Computed values

Compound & Space group & Theory & Density of states within about 0.4 eV of the Fermi level [states/eV per atom] & Spin polarisation near the Fermi level [%] & Largest spin moment on one atom [μB] \\
\hline
Fe4MnCoPt4Ni2 & P4mm & HSE12s & 0.297 & -31.11 & 4.218 \\